First-principles data

We ran HISS on the chlorine-fluorine pair (Cl_C–F_i) in 4H-SiC (C(h) site, total magnetization 0 μ_B (q = 0) and 1 μ_B (q = -1), metastable structure at q = 0) (remark: this method missed its lab check) and found that its transition level above valence band (0/-1) is 3.28 eV and its transition level below conduction band (0/-1) is 0.40 eV.
We ran DD-r²SCAN on the scandium-copper pair (Sc_Hf–Cu_i) in m-HfO2 (ground-state structure at each charge state q) (remark: not checked against measurements) and found that its transition level above valence band (+2/+1) is 1.19 eV, its pressure coefficient of the transition level's height above the valence band (+2/+1) is 1 meV/GPa and its pressure coefficient of the transition level's depth below the conduction band (+2/+1) is 7 meV/GPa.
We ran HSE on vanadium substituting for hafnium in tetragonal HfSiO4 [I4_1/amd] (spin magnetic moments of 0 and 1 μB in charge states +1 and 0, respectively) and found that its transition level above valence band (+1/0) is 1.14 eV and its transition level below conduction band (+1/0) is 6.10 eV.
We ran HISS on osmium substituting for tin in rutile SnO2 [P4_2/mnm] (spin magnetic moments of 1 and 0 μB in charge states +3 and +2, respectively) (remark: this method missed its lab check) and found that its transition level above valence band (+3/+2) is 0.39 eV and its transition level below conduction band (+3/+2) is 3.66 eV.
We ran DD-r²SCAN on the nitrogen-tin pair (N_Si–Sn_Si) in c-Si (spin magnetic moments of 1 and 0 μB in charge states 0 and -1, respectively) and found that its transition level above valence band (0/-1) is 0.95 eV and its transition level below conduction band (0/-1) is 0.19 eV.
We ran DD-RSH-CAM + a hydrogenic model with r²SCAN's band mass on lanthanum substituting for tin in alpha-SnO [P4/nmm] (remark: an unsure finite-size correction; less sure for a partly filled d or f shell; the host's gap may be too wide; this method missed its lab check) and found that its transition level above valence band (+1/0) is 0.55 eV.
We ran HSE on hafnium substituting for gallium in tetragonal ordered Ga0.5Al0.5Sb [P-4m2] (ordered alloy) (remark: spin-orbit coupling matters here, and is left out; less sure for a partly filled d or f shell; this method missed its lab check) and found that its transition level above valence band (+1/0) is 0.79 eV and its transition level below conduction band (+1/0) is 0.30 eV.
We ran r²SCAN on the silicon-silicon pair (Si_B–Si_B) in cubic BAs (ground-state structure at each charge state q) (remark: the pair may not be bound; not checked against measurements) and found that its transition level above valence band (+2/+1) is 1.06 eV, its pressure coefficient of the transition level's height above the valence band (+2/+1) is -9 meV/GPa and its pressure coefficient of the transition level's depth below the conduction band (+2/+1) is 2 meV/GPa.
When the gallium-nitrogen pair (Ga_Hf–N_O) in ordered Hf0.5Zr0.5O2 [Pc] (chemically ordered alloy, most stable configuration at every charge state) is calculated with DD-r²SCAN (remark: its two charges lie on unlike sites or axes; not checked against measurements), the transition level above valence band (+1/-2) is 2.71 eV, the pressure coefficient of the transition level's height above the valence band (+1/-2) is -1 meV/GPa and the pressure coefficient of the transition level's depth below the conduction band (+1/-2) is 14 meV/GPa.
We ran DD-RSH-CAM on lithium substituting for antimony in stibnite Sb2S3 [Pnma] (Wyckoff position 4c, coordinated by 6 S at an average distance of 2.84 Å) (remark: a lower state may be missing) and found that its transition level above valence band (0/-2) is 0.55 eV and its transition level below conduction band (0/-2) is 1.26 eV.
When the beryllium-vacancy pair (Be_Ga–V_O) in monoclinic Ga2O3 (with the Ga site 4-coordinated by O (⟨d⟩ = 1.84 Å) and the O site 3-coordinated by Ga (⟨d⟩ = 1.91 Å), net spin moment 1 μ_B at q = 0, 0 μ_B at q = -1, q = -1 metastable) is calculated with r²SCAN (remark: one charge is never the lowest (negative U); this method missed its lab check), the transition level above valence band (0/-1) is 2.92 eV and the transition level below conduction band (0/-1) is 0.10 eV.
We ran r²SCAN on an additional Fe atom in F-doped silica glass (SiOF) with 7% F (mean over the most stable site of each cell) (remark: not checked against measurements; the glass is a bond-switching model) and found that its transition level above valence band (+2/+1) is 2.46 eV, its transition level above valence band (+1/0) is 3.85 eV and its transition level above valence band (0/-1) is 5.27 eV.
When the vacancy-hydrogen pair (V_As–H_i) in zincblende GaAs [F-43m] (spin magnetic moments of 1 and 0 μB in charge states -1 and -2, respectively) is calculated with HSE (remark: one charge is never the lowest (negative U); the same atoms are lower as another defect), the transition level above valence band (-1/-2) is 1.06 eV and the transition level below conduction band (-1/-2) is 0.30 eV.
We ran r²SCAN with HSE06 band edges on a platinum interstitial in hexagonal GeO2 (remark: a lower state may be missing; spin-orbit coupling matters here, and is left out; less sure for a partly filled d or f shell; a charge may not be stable; the host's gap may be too narrow) and found that its transition level above valence band (+1/0) is 2.92 eV and its transition level below conduction band (+1/0) is 2.57 eV.
We ran r²SCAN+rVV10 with HSE06 band edges on iridium substituting for molybdenum in 2H-MoSe2 [P6_3/mmc] (remark: spin-orbit coupling matters here, and is left out; less sure for a partly filled d or f shell; a lower state may be missing) and found that its transition level above valence band (+1/0) is 0.63 eV, its transition level below conduction band (+1/0) is 0.77 eV, its transition level above valence band (0/-1) is 1.11 eV and its transition level below conduction band (0/-1) is 0.28 eV.
We ran DD-RSH-CAM on a platinum interstitial in cubic ordered In0.25Al0.75As [P-43m] (ordered alloy) (remark: a lower state may be missing; spin-orbit coupling matters here, and is left out; less sure for a partly filled d or f shell; this method missed its lab check) and found that its transition level above valence band (+1/0) is 0.42 eV and its transition level below conduction band (+1/0) is 1.84 eV.
When the Ti adatom on freestanding monolayer 2H-MoS2 under 2% biaxial tensile strain is calculated with HSE (remark: such values missed their lab check), the transition level above valence band (+2/+1) is 0.38 eV, the transition level below conduction band (+2/+1) is 1.37 eV, the transition level relative to the vacuum level (+2/+1) is -5.90 eV, the transition level above valence band (+1/0) is 0.85 eV, the transition level below conduction band (+1/0) is 0.90 eV and the transition level relative to the vacuum level (+1/0) is -5.42 eV.
We ran HSE06 + a hydrogenic model with r²SCAN's band mass on zinc substituting for antimony in monoclinic BiSbTe3 [P2/m] (ordered alloy) (remark: an unsure finite-size correction; spin-orbit coupling matters here, and is left out; this method missed its lab check) and found that its transition level above valence band (0/-1) is 0.00 eV and its transition level below conduction band (0/-1) is 0.63 eV.